Computed values

DFT (r2SCAN) predicts that GdMoO4Cl in C2/m has a formation energy of -2.71 eV/atom.
HSE06+D3 predicts that Cu3I2Cl in Cc has a formation energy of -0.37 eV/atom.
DFT (r2SCAN) predicts that WOsSi in Pnma has a formation energy of -0.16 eV/atom.
DFT (PBE) gives La₅Pt₂Bi in I4/mcm a formation energy of -0.87 eV/atom.
DFT (r2SCAN) gives TaSiSe in P4/nmm a formation energy of -0.63 eV/atom.
r2SCAN+rVV10 gives Cs2Ag2CrS4 in P42/mcm a formation energy of -0.88 eV/atom.
r2SCAN+rVV10 predicts that CsVCl3 in P63/mmc has a formation energy of -2.10 eV/atom.
DFT (PBE) gives W₂Si₂CN₄ in P6₃/mmc a formation energy of -0.75 eV/atom.
r2SCAN+rVV10 predicts that La₃CrSbN₃ in P6₃/m has a formation energy of -1.42 eV/atom.
r2SCAN+rVV10 gives RbCuSb2Te4 in R3m a formation energy of -0.31 eV/atom.
DFT (r2SCAN) predicts that Sr₂MnO₃F in I4mm has a formation energy of -3.00 eV/atom.
DFT (r2SCAN) gives LuCoNi2B2 in Cmmm a formation energy of -0.50 eV/atom.
DFT (r2SCAN) predicts that Mg₃Ru in Pm3̄m has a formation energy of 0.05 eV/atom.
r2SCAN+U predicts that RbCrHfF7 in Cm has a formation energy of -3.48 eV/atom.
DFT (r2SCAN) predicts that YTc₂ in P6₃/mmc has a formation energy of -0.17 eV/atom.
DFT (r2SCAN) gives EuOs₄Al₂Si₂ in I4/mmm a formation energy of -0.44 eV/atom.
DFT (r2SCAN) gives NaGdSe₂ in R3̄m a formation energy of -1.96 eV/atom.
In experiments on MnSeO3 (amorphous), the formation enthalpy is -165.9 kcal/mol (298 K, solution calorimetry). r2SCAN+U predicts that manganese selenite in R3c has a formation energy of -1.34 eV/atom.
DFT (PBE) gives LaNi₂Zn in Pnma a formation energy of -0.32 eV/atom.
DFT (r2SCAN) gives ZnGa₂SnAs₄ in I4̄2m a formation energy of -0.35 eV/atom.
DFT (r2SCAN) predicts that LuAuIn in P6̄2m (no spin) has a formation energy of -0.80 eV/atom.
When Na2S2O7 (P-1) is measured, the formation enthalpy is -1.8138 eV/atom (298 K). hybrid DFT (HSE06) gives sodium pyrosulfate in Fmm2 a formation energy of -1.62 eV/atom.
DFT (r2SCAN) gives Y₂Zn₃Bi₄ in P6₃/mmc a formation energy of -0.39 eV/atom.
DFT (PBE) predicts that LiLa2AuO6 in P21/c has a formation energy of -2.08 eV/atom.
DFT (r2SCAN) gives CsPH₂ in P2₁/m a formation energy of -0.37 eV/atom.
DFT (r2SCAN) predicts that BaAlBO₄ in P31c has a formation energy of -3.09 eV/atom.
r2SCAN+U gives CsCrF₆ in R3̄ a formation energy of -2.63 eV/atom.
DFT (r2SCAN) predicts that Cs2TlSrBr5 in C2 has a formation energy of -1.92 eV/atom.
hybrid DFT (HSE06) predicts that NaSb₂ in C2/m has a formation energy of -0.26 eV/atom.
DFT (r2SCAN) predicts that Eu₃Pt₇B₂ in R3̄m has a formation energy of -0.93 eV/atom.
DFT (r2SCAN) gives CuCr₂Se₂SCl in P4₁ a formation energy of -0.89 eV/atom.
DFT (r2SCAN) predicts that RbCdIn₂P₃ in P3m1 has a formation energy of -0.40 eV/atom.